Simulation summary

1. MgO (Fm-3m), point defect Ti_i: G0W0 from r2SCAN + r2SCAN relaxation energies (remark: a lower state may be missing; less sure for a partly filled d or f shell; an unsure finite-size correction; the host's gap may be too narrow; not converged with the cell's size; not checked against measurements) transition level above valence band (+3/+2) 5.10 eV
2. m-HfO2, point defect Ir_Hf: DD-RSH-CAM (remark: spin-orbit coupling matters here, and is left out; less sure for a partly filled d or f shell) transition level above valence band (+2/+1) 1.42 eV, transition level below conduction band (+2/+1) 5.37 eV, transition level above valence band (+1/0) 2.08 eV, transition level below conduction band (+1/0) 4.70 eV, transition level above valence band (0/-1) 3.15 eV, transition level below conduction band (0/-1) 3.63 eV
3. O2 on Se's site in free-standing monolayer 1T-HfSe2: r2SCAN+rVV10 (remark: the same atoms are lower as another defect; such values missed their lab check) transition level above valence band (0/-2) 0.51 eV, transition level below conduction band (0/-2) 0.44 eV, transition level relative to the vacuum level (0/-2) -5.39 eV
4. ZrHfO4 (Pc), point defect Co_Hf, ordered alloy, lowest-energy configuration for each charge state: hybrid DFT (HSE06) (remark: not checked against measurements) transition level above valence band (-1/-2) 2.00 eV, pressure coefficient of the transition level's height above the valence band (-1/-2) 22 meV/GPa, pressure coefficient of the transition level's depth below the conduction band (-1/-2) -11 meV/GPa